Calculated properties

crystal & space group & case & theory & remark & result \\
\hline
L21 Ni₂MnIn & - & neutral Mn vacancy (VMn), 32 atoms/cell & GGA-PBEsol & - & density of states within about 0.4 eV of the Fermi level 0.688 states/eV per atom; spin polarisation near the Fermi level -30.07 %; net spin moment of the cell 29.76 μB; largest spin moment on one atom 3.415 μB \\
CrMo₃C₂N₂ & P6̄m2 & neutral C vacancy (VC), 32 atoms/cell & GGA-PBE & - & density of states within about 0.4 eV of the Fermi level 0.473 states/eV per atom \\
HfTiN & Cmmm & - & LAK & - & density of states within about 0.4 eV of the Fermi level 0.418 states/eV per atom \\
HfTiSi₂ & P2₁/m & neutral Hf self-interstitial (Hfᵢ), 32 atoms/cell & vdW-DF-C09 & - & density of states within about 0.4 eV of the Fermi level 0.385 states/eV per atom \\
TaSeTe & R3m & Bi on the Se site (BiSe), x_Bi = 8.33% & PBE+D3(BJ) & - & density of states within about 0.4 eV of the Fermi level 0.565 states/eV per atom \\
Nb₃Al₅ & Pmmm & - & RPBE & - & density of states within about 0.4 eV of the Fermi level 0.513 states/eV per atom \\
rock-salt HfC & Fm3̄m & Zr on the Hf site (ZrHf), 1 of 16 replaced & SCAN & doubtful & density of states within about 0.4 eV of the Fermi level 0.125 states/eV per atom \\
fluorite-type Al₂Cu & - & neutral Al self-interstitial (Alᵢ), 24 atoms/cell & GGA-PBE & - & density of states within about 0.4 eV of the Fermi level 0.267 states/eV per atom \\
InGaNAs & R3m & neutral As-on-Ga antisite defect (AsGa), 28 atoms/cell & GGA-PBEsol & - & density of states within about 0.4 eV of the Fermi level 0.153 states/eV per atom \\
SbAs₇ & Pm & - & PBE+D3(BJ) & - & density of states within about 0.4 eV of the Fermi level 0.165 states/eV per atom \\
Nb5C2N3 & Cm & - & r2SCAN+D3(BJ) & - & density of states within about 0.4 eV of the Fermi level 0.423 states/eV per atom \\
FeSe & P4/nmm & - & rev-vdW-DF2 & doubtful: a missing or small moment may come from starting with too little spin, or none & density of states within about 0.4 eV of the Fermi level 0.801 states/eV per atom \\